[PBEsol] ordered Ta0.5Nb0.5, (010) slab, ~14 Å thick ({110} of the parent cubic lattice), outermost Nb replaced by Ti: theoretical bandgap energy = 0.0 eV
[r2SCAN] (010) Li2VO3 surface [Cc], film thickness 12.7 Å: magnetic moment = 0.2 Bohr magnetons per atom